C<sub>6</sub>H<sub>4</sub>S<sub>4</sub> [P2<sub>1</sub>/c]
functional: r2SCAN+SOC
valence-band spin splitting: 0.00 meV
VB spin-splitting coefficient α: 0.00 eV Å
conduction-electron spin splitting: 0.00 meV
conduction-band spin-splitting constant α: 0.00 eV Å

C<sub>10</sub>H<sub>20</sub>N<sub>2</sub>O<sub>3</sub> [P1]
functional: r2SCAN+SOC
valence-band spin splitting: 1 meV
conduction-electron spin splitting: 0.00 meV

PtSnS (platinum tin sulfide) [Pca2<sub>1</sub>]
functional: r2SCAN+SOC
valence-band spin splitting: 62 meV
conduction-electron spin splitting: 63 meV

Sr<sub>2</sub>NbN<sub>3</sub> (strontium niobium nitride) [Cmc2<sub>1</sub>]
functional: r2SCAN+SOC
valence-band spin splitting: 2 meV
conduction-electron spin splitting: 0.00 meV

SrIn4S7 [Pmmn]
functional: r2SCAN+SOC
valence-band spin splitting: 0.00 meV
VB spin-splitting coefficient α: 0.00 eV Å
conduction-electron spin splitting: 0.00 meV
conduction-band spin-splitting constant α: 0.00 eV Å

CsPHSe<sub>3</sub> [C2/m]
functional: r2SCAN+SOC
valence-band spin splitting: 0.00 meV
VB spin-splitting coefficient α: 0.00 eV Å
conduction-electron spin splitting: 0.00 meV
conduction-band spin-splitting constant α: 0.00 eV Å

RbLuCdSe3 [Cmcm, #63]
functional: r2SCAN+SOC
valence-band spin splitting: 0.00 meV
VB spin-splitting coefficient α: 0.00 eV Å
conduction-electron spin splitting: 0.00 meV
conduction-band spin-splitting constant α: 0.00 eV Å

Cs<sub>2</sub>AgCdCl<sub>5</sub> (cesium silver cadmium chloride) [Cmc2<sub>1</sub>]
functional: r2SCAN+SOC
valence-band spin splitting: 84 meV
VB spin-splitting coefficient α: 0.49 eV Å
conduction-electron spin splitting: 0.00 meV

Ag<sub>2</sub>HgGeS<sub>4</sub> [Pc]
functional: r2SCAN+SOC
valence-band spin splitting: 0.00 meV
VB spin-splitting coefficient α: 0.07 eV Å
conduction-electron spin splitting: 0.00 meV
conduction-band spin-splitting constant α: 0.05 eV Å

C13H17N3OS [P-1]
functional: r2SCAN+SOC
valence-band spin splitting: 0.00 meV
VB spin-splitting coefficient α: 0.00 eV Å
conduction-electron spin splitting: 0.00 meV
conduction-band spin-splitting constant α: 0.00 eV Å

Pb<sub>2</sub>SnSe<sub>3</sub> (lead tin selenide) [Immm]
functional: r2SCAN+SOC
valence-band spin splitting: 0.00 meV
VB spin-splitting coefficient α: 0.00 eV Å
conduction-electron spin splitting: 0.00 meV
conduction-band spin-splitting constant α: 0.00 eV Å

Fr<sub>2</sub>SbCl<sub>5</sub> [I4mm]
functional: r2SCAN+SOC
valence-band spin splitting: 0.00 meV
conduction-electron spin splitting: 0.00 meV